Calculated properties

We ran r2SCAN + transition-state theory with r2SCAN vibrations on Os₂Al₃ in I4/mmm, #139 (0.2 at.% excess Al) (remark: this method missed its lab check on diffusion in compounds; uses lower magnetic states in which it wasn't relaxed; a lower path may exist) and found that its E_a(D_f.u., ∥ c, 300 °C) for net transport of whole formula units, non-tracer is 5.27 eV, its log10 D_c of whole formula units (D_c in cm²/s, net transport along c, not tracer) at 100 °C is -70.6, its log10 D_c of whole formula units (D_c in cm²/s, net transport along c, not tracer) at 300 °C is -45.8, its log10 D_c of whole formula units (D_c in cm²/s, net transport along c, not tracer) at 400 °C is -38.9, its pre-exponential factor of the net-transport (non-tracer) diffusion coefficient of whole formula units along the c axis is 4 cm²/s and its pressure-derived activation volume V_a of the formula-unit mass-transport diffusivity (non-tracer), along [001] is 1.19 atomic volumes.

We ran RPBE + transition-state theory with r2SCAN vibrations on CuAl₂ in I4/mcm, #140 (0.2 at.% excess Cu) (remark: the same calculation in r2SCAN missed its lab check on diffusion in compounds; a lower path may exist) and found that its activation energy for net-transport (non-tracer) diffusion of whole formula units in the basal plane at 300 °C is 1.68 eV, its lg(D_⊥c/(cm²/s)) for net, non-tracer transport of complete formula units, T = 100 °C is -24.1, its lg(D_⊥c/(cm²/s)) for net, non-tracer transport of complete formula units, T = 300 °C is -16.1 and its lg(D_⊥c/(cm²/s)) for net, non-tracer transport of complete formula units, T = 400 °C is -13.9.